Simulation summary

r2SCAN on HSE06 geometries predicts that zirconium at the lanthanum position in hexagonal La2O3 (charge 0, spin 1/2, about Cs symmetry, nucleus: La with 7 O at 2.37 to 2.78 Å, 3.53 Å from the atom with the most spin, mean of 2 alike) (remark: this charge is never the stable one) has a spin density integrated over the atom's Voronoi cell of 0.026 electrons.
HSE06 on r2SCAN geometries predicts that an In atom (bonded to 6 O; 3.93 Å from the defect) at an O vacancy with one H 2.3 Å away (charge -1; as H on metal; the missing O was bonded to 1 In and 3 Zn; the metals nearest to the vacant site are In at 1.5 Å, Zn at 1.7 Å, Zn at 1.9 Å, Zn at 2.4 Å and Zn at 3.4 Å) in a-InZnO (In:Zn = 1:1) (remark: such values missed their lab check, which had only other elements; a learned potential made the glass; it may ionize in a larger cell; metals trap two of the electrons, and in HSE06 such forms are almost never as stable as charge +1) has a ¹¹⁵In C_Q of 113 MHz.
LAK on r2SCAN geometries predicts that an O atom (neighbours Ga at 1.88 Å (which has 3 O), Zn at 1.93 Å (4 O), In at 2.14 Å (6 O); 2.49 Å from the defect) at an O vacancy holding one H (charge -1; as H on metal; the missing O was bonded to 2 In and 2 Ga; nearest metals Ga at 1.6 Å, In at 2.1 Å, Ga at 2.2 Å, In at 2.8 Å and Zn at 3.4 Å) in amorphous mixed oxide of indium, gallium and zinc in the atomic proportions 3:2:1 (remark: such values missed their lab check; a learned potential made the glass; it may ionize in a larger cell; metals trap two of the electrons, and in HSE06 such forms are almost never as stable as charge +1) has an electric quadrupole coupling constant C_Q of the O-17 nucleus of 3.87 MHz and an asymmetry parameter η of the electric field gradient tensor of 0.38.
rev-vdW-DF2 predicts that atomic I on Cp-precovered Rh(111) (1.9 Cp/nm²) (lateral cell area: 1.57 nm²) (remark: this method missed its lab check on clean surfaces) has an adsorption energy E_ads (negative = bound) of -3.33 eV.
LAK on r2SCAN geometries gives Si3Ge (P-4m2) with a substitutional Be concentration of 7.5×10²⁰/cm³ (2.08% of Si lattice sites) (chemically ordered alloy, neutral supercell dopants, site coordinated by 2 Si + 2 Ge, host r2SCAN lattice constants, mm2 site symmetry, SOC neglected) (remark: not checked against measurements; another form is close in energy, and other methods may prefer it) a valence band maximum minus Fermi energy for the pristine crystal with an equal number of holes in the rigid-band picture of 0.422 eV and a density of states at the Fermi energy for a rigid-band model of the pristine host with equal hole density of 6e+21 per eV per cm³.
RPBE ΔSCF on r2SCAN+rVV10 geometries gives a surface Ir atom (bonded to H and 9 Ir, and to Al of the adsorbate; 1.2 Å below the adsorbate-free surface's top heavy atom; one of 2 alike) beside reacted AlH3(NMe3) (split into C3H11AlN (on Ir and O) and H (on Ir)) on Ir(111), with a quarter layer of O in fcc hollows (2×2) (coverage 0.98 per nm²) (remark: its lab check passed, but had no case like this; other products may be lower) an EB(Ir 4f7/2) (EF = 0, calibrated to one experimental line) of 60.76 eV and an Ir 4f7/2 relative binding energy (substrate line set to zero) of -0.05 eV.
B3LYP-D4/C-PCM predicts that transition state 1 in the aqueous-phase Al–N scission of the AlN model cluster AlCl2(H2O)-NH2 by HF (3 further explicit waters, etchant at 1 mol/L, a path on which the metal first binds the new group; at this point: Al-F forms) has a d(Al–N) for the bond to the leaving group of 1.969 Å, an absolute value of the imaginary frequency of 132 cm^-1, a d(Al–F) of the forming bond of 2.810 Å and an angle between the incoming and leaving groups at the reaction center of 67 degrees.
rev-vdW-DF2//r2SCAN+rVV10 gives the reaction Ag(C2H5)* → Ag vacancy + Ag(C2H5)(g) at a top Ag atom (originally bonded to 4 Cl) on AgCl(100) (1.81 nm² cell) (remark: not checked against measurements; a state may be metastable; the whole slab distorted, so it may not be the real surface) a desorption energy of the volatile etch product of 2.04 eV.
DFT-PBEsol gives Sc at the coincidence interface of Cu(111) with bcc Ta(110) (one solute atom per 0.78 nm², matched at 14:10 surface cells, rotated by 10.2°, Ta strained by 3.1% and -2.7%) (remark: the same calculation in r2SCAN missed its lab check; an idealized interface, with no sites tried inside the Ta; the conductor would break within itself first) a Rice-Wang embrittlement energy per solute atom, signed negative for embrittlers and positive for cohesion enhancers, solute ending up on the Ta fracture surface of 0.41 eV.
DD-PBE0 on HSE06 geometries gives carbon at the oxygen position next to calcium at the aluminum position in alpha-Al2O3 (charge 0, spin 1/2, about C1 symmetry, nucleus: Al with 5 O at 1.77 to 2.20 Å and 1 C at 1.94 Å, 1.94 Å from the atom with the most spin) (remark: this charge is never the stable one) an e²qQ/h of ²⁷Al of -8.75 MHz and a spin density integrated over the atom's Voronoi cell of 0.044 electrons.
RPBE on r2SCAN+rVV10 geometries gives a zero-bias MIM junction of FE Hf0.5Zr0.5O2(001) (Pca2_1) with W(110) on both sides (N = 8 cation planes, ordered solid solution, bcc W coherently strained to the film, abrupt single-domain slab, P measured from cubic Fm-3m fluorite, one monolayer of Ru in place of the top electrode's first plane, polarized toward the top interface) (remark: not checked against measurements; an electrode reconstructed) a ΔSBH_n (top interface, relative to unmodified) of 0.43 eV.
HSE06 ΔSCF on r2SCAN geometries predicts that germanium at the aluminum position next to yttrium at the aluminum position in wurtzite AlN (charge +1, atom: Y with 5 N at 2.14 to 2.90 Å, part of the defect) (remark: such values missed their lab check, which had only other elements) has an Y 3d core-level binding energy shift relative to substitutional Y on the Al site in charge state 0 of 0.58 eV.
r2SCAN+rVV10 gives the reaction Mg-O + HF → Mg-F + H-O of one molecule with one Mg-O bond in MgAl2O4 glass (one representative site: d(Mg–O) = 2.32 Å, attacked Mg neighbors 6 O, leaving O neighbors 2 Al + 2 Mg, ∠Mg–O–X = 84°, 91°, 134° from this bond) (remark: a learned potential made the glass; other bonds change too; the molecule falls apart with no barrier) a ZPE(products) − ZPE(free reactant molecule) − ZPE(empty glass) of 0.12 eV.
r2SCAN+rVV10 predicts that the band of the antisymmetric C-H stretch of CH3 bonded to three Ru (one mode per cell) at the reacting site after the step AlMe3 → AlMe2* + Me* on p(2×2)-O on Ru(0001) at a quarter monolayer in hcp hollows (A_cell = 1.0 nm²) (remark: such values missed their lab check in r2SCAN+rVV10; the product may have lower forms) has a vibrational frequency in the harmonic approximation of 3059 cm^-1, an anharmonic wavenumber ν̃_anh (Morse approximation) of 2926 cm^-1 and a harmonic frequency with H replaced by D of 2263 cm^-1.
LAK on r2SCAN geometries gives an O atom (bonded to 2 Ga and 1 Zn; 3.68 Å from the defect) at an O vacancy (charge +2; the missing O was bonded to 2 Ga and 1 Zn; nearest metals Zn at 2.0 Å, Ga at 2.3 Å, Ga at 2.6 Å, In at 3.0 Å and Ga at 3.7 Å) in amorphous mixed oxide of indium, gallium and zinc in the atomic proportions 1:4:1 (remark: such values missed their lab check; a learned potential made the glass; includes a lasting rearrangement of the glass) an electric quadrupole coupling constant C_Q of the O-17 nucleus of 4.98 MHz.
RPBE//r2SCAN+rVV10 predicts that the removal of one surface atom as SiH4(g) on hexagonal 4H-SiC(11-20), initially bare, with H adsorbed at 11.2 per nm² (A = 1.07 nm² per surface cell) (remark: not checked against measurements; an upper bound) has a removal energy at the easiest site found, with any ligands taken from the surface of 6.27 eV.
PBEsol on HSE06 geometries predicts that calcium at the hafnium position next to tantalum at the hafnium position in baddeleyite-type HfO2 (charge -2, spin 1/2, about C1 symmetry, nucleus: O with 1 Ta at 2.04 Å and 2 Hf at 2.06 to 2.12 Å, 2.04 Å from the atom with the most spin) has an isotropic ¹⁷O HFCC of 3.14 MHz, a uniaxial hyperfine constant b of the oxygen-17 nucleus (A∥ = a + 2b) of -2.89 MHz and a spin density integrated over the atom's Voronoi cell of 0.038 electrons.
DFT-PBEsol gives Pd interface diffusion at the Rh(111) ∥ α-Al2O3(0001) CSL interface (Al-terminated) (commensurate 3:1 interface supercell, rotated 30°, Al2O3 strained -2.2%/-2.2%) (remark: the same calculation in r2SCAN missed its lab check; an idealized interface; the cell's two interfaces act on each other across the thin layer) an excess energy of Pd on a substitutional site over the most favorable Pd configuration there of 0.00 eV and an energy of substitutional Pd paired with an Rh-site vacancy, relative to the lowest-energy Pd state there of 0.98 eV.
optB88-vdW//rev-vdW-DF2 gives Al(C2H5)3* → Al(C2H5)2* + C2H5* on iPr-amd-precovered (0.6 nm⁻²) Al/Ni-terminated NiAl(110) (1.64 nm² cell, iPr-amd: N,N'-diisopropylacetamidinate) (remark: the same calculation in rev-vdW-DF2 missed its lab check on clean surfaces' barriers) a forward activation barrier from the adsorbed reactant of 0.36 eV and an apparent activation energy relative to the gas-phase reactant of -1.07 eV.
DFT (r2SCAN) gives an In atom (bonded to 6 O at 2.17 to 2.29 Å) in a-InZnO (In:Zn = 1:5) (sample 4, generated by quenching, no defect introduced) (remark: such values missed their lab check, which had only other elements; a learned potential made the glass) a ¹¹⁵In C_Q of 118 MHz and an asymmetry parameter η of the electric field gradient tensor of 0.52.
PBEsol ΔSCF on HSE06 geometries gives an added C atom (bonded to 3 H at 1.08 to 1.09 Å and 1 O at 1.42 Å; 4.8 Å into the amorphous SiO2 from the interface) at an O dangling bond (backed by one Si) with added CH3 (charge 0; 4.8 Å into the amorphous SiO2 from the interface) in a stack of SiO2 on (001)-oriented Si (remark: atoms' shifts narrowly missed their lab check; one small model of the interface) a C 1s BE (vs. Si VBM, calibrated to one measured peak) of 286.16 eV.
LDA on r2SCAN+rVV10 geometries gives a free-standing (110) film of 8 cation layers cut from monoclinic (P21/c) Hf0.5Zr0.5O2 (Hf and Zr in alternate planes, with 1 × (3 O replaced by 2 N) on each face per 38 Å² cell) (remark: not checked against measurements) a surface energy σ (mean of both faces, relative to the crystal and free NH3 and H2O at 0 K) of 3.74 J/m², a ΔE vs. bulk m-phase (P21/c) and free NH3 and H2O at 0 K of 1113.8 meV per cation, a parent bulk phase energy with the monoclinic (P21/c) bulk set to zero of 0.3 meV per cation, a reaction energy per 3 O replaced by 2 N in the bare film, consuming NH3 and releasing H2O (negative if favorable) of 5.000 eV and a magnitude of the vacuum-level step across the film of 0.29 eV.
B3LYP-D4/C-PCM gives the second transition state in the aqueous oxidation of the Si-Si bond of Si(OH)3-Si(GeH3)3 (a cluster model of SiGe) by HO2⁻ (3 further explicit waters, etchant at 1 mol/L, multistep oxidation; at this point: Si-O forms, Si-Si breaks, O-O breaks and 2 H transfers) a Si(central)–Si(leaving) bond length of 2.470 Å and an absolute value of the imaginary frequency of 448 cm^-1.
r2SCAN-D4//ωB97X-D3(BJ) predicts that the gas-phase ligand exchange VCl4 + SiH2Cl2 → VHCl3 + SiHCl3 (remark: not checked against measurements) has a 298 K activation enthalpy for the doublet channel measured from the separated-reactant asymptote of 89.0 kJ mol⁻¹.
harmonic transition-state theory on rev-vdW-DF2 predicts that SiHCl3(a) → SiCl3(a) + H(a) on Si-terminated Mo3Si(110) predosed to a coverage of 7.4 Br atoms/nm² (lateral cell area: 1.35 nm²) (remark: this method missed its lab check on clean surfaces' barriers; the layer rearranges into a higher form than its reference, and a lower one may exist; DFT didn't follow the whole path; may be too fast, as any rise to the separated fragments isn't counted) has a log10 of the forward rate coefficient in s⁻¹ at 200 °C of -2.2, a log10 of the forward rate coefficient in s⁻¹ at 300 °C of 0.2, a log10 of the forward rate coefficient in s⁻¹ at 400 °C of 1.9 and a common logarithm of the reaction probability per surface collision from the gas phase at 300 °C, layer blocking not included of -13.4.
ωB97M-V/C-PCM//B3LYP-D4 gives HF attack on a Si(GeH3)(SiH3)(OH)-GeH3 cluster representing SiGe with Si–Ge bond rupture in aqueous medium (with 3 extra explicit water molecules and 1 M etchant, via an associative route) (remark: this method missed its lab check) a Gibbs free energy of association of the separated reactants into the reactant complex at 25 °C of 23.7 kJ mol⁻¹, a free-energy difference at 25 °C (first intermediate, an adduct, minus separated reactants) of 69.7 kJ mol⁻¹, a ΔG‡(TS2) with respect to the separated reactants for Si–Ge bond scission at 25 °C of 85.8 kJ mol⁻¹, a G_rel of intermediate 2 after bond scission and attachment of a new group to the center (25 °C, reference: separated reactants) of 67.1 kJ mol⁻¹, a free energy at 25 °C of the third activated complex (2 hydrogen transfers) with the separated reactants taken as zero of 69.0 kJ mol⁻¹ and a Gibbs free energy of the product complex relative to the separated reactants at 25 °C of -65.7 kJ mol⁻¹.
rev-vdW-DF2 gives Ni(PF3)4 surface species on a Ni2Al3(10-11) slab with aluminum termination (remark: this method missed its lab check) an adsorption energy E_ads (negative = bound) of -0.50 eV and a formation energy relative to Ni(s), HF(g), PH3(g) and H2(g) of -8.02 eV.
PBEsol ΔSCF on r2SCAN geometries gives Al on Ga's site next to Li on Ga's site in wurtzite GaN in P63mc (charge -2, atom: Li with 4 N at 2.03 to 2.05 Å, part of the defect) (remark: such values missed their lab check, which had only other elements) a Li 1s core-level binding energy shift relative to substitutional Li on the Ga site in charge state -2 of 0.08 eV.
RPBE on rescaled r2SCAN geometries predicts that an additional Ar atom in a-Ru50Ta50 (mean of the supercells, without zero-point correction) (remark: not checked against measurements; a site's energy may be too low, if the glass itself settled; a most stable site has a host atom moved to another place, and a lower one may have been missed; the chain of hops may not join up in DFT; for H in metallic glasses such barriers are mostly above the measured ones; a learned potential made the glass) has an Ea,diff of 2.56 eV.
r2SCAN+rVV10 predicts that the reaction N-H* + V(NMe2)4 → N-V(NMe2)3* + HNMe2 (first ligand exchange) on β-Si3N4(0001), surface coverage 6.0 NH2 nm⁻² and 6.0 NH nm⁻² (lateral cell area of 1.50 nm²) has a qB(reacting H, TS) of 0.48 e and a qB(reacting V, TS) of 1.91 e.
r2SCAN ΔSCF on HSE06 geometries predicts that a Si atom (bonded to 3 Si at 2.34 to 2.48 Å; 2.0 Å from the defect's centre; 7.7 Å into the Si0.5Ge0.5 from the other interface) at a Ge vacancy (charge 0; 7.8 Å into the Si0.5Ge0.5 from the interface) in a stack of pseudomorphic Si0.5Ge0.5/Si(001) (remark: atoms' shifts narrowly missed their lab check; one small model of the interface; the frozen core made Si's shifts 12% too large in test molecules) has a Si 2p CLS vs. the same atom with the defect absent of -0.07 eV.
PBEsol on r2SCAN geometries predicts that Nb migration by the vacancy mechanism in IrSi in Pnma (on Ir's site, paired with a vacancy of Ir, axes b < a < c, rich limits set by the pure elements or spontaneous vacancies, ignoring other compounds) (remark: the same calculation in r2SCAN missed its lab check; an upper bound; diffusion in real samples may be far faster) has an activation energy of diffusion with equilibrium vacancies, Ir-rich of 4.61 eV and an activation energy of diffusion with equilibrium vacancies, Si-rich of 3.15 eV.